Simulation summary

## rhombohedral SrTa3O6 (No. 160)
DFT-HSE06 results
density of states N(E) averaged over approximately EF ± 0.4 eV: 0.278 states/eV per atom

## Mg5RhCu4 (P4/mmm), neutral Mg vacancy (site 3 of 3), 40-atom cell, from the pure elements
DFT-HSE06 results
remark: doubtful: it includes the strain energy of another functional's geometry
energy of formation: 2.5 eV

## orthorhombic Hf6MnZn5 (No. 71)
SevenNet-l3i5 (machine-learned potential) results
Hill shear modulus: 27.88 GPa
aggregate Young's modulus Y (VRH): 77.66 GPa
VRH Poisson's ratio: 0.393
longitudinal acoustic velocity (polycrystalline average): 3.722 km s⁻¹
polycrystalline transverse sound velocity: 1.565 km s⁻¹
ΘD (elastic): 202.3 K

## monoclinic Sn3S4Se2 (No. 12), two-dimensional structure, 2-layer slab
rev-vdW-DF2 results
computed Eg^dir: 0.768 eV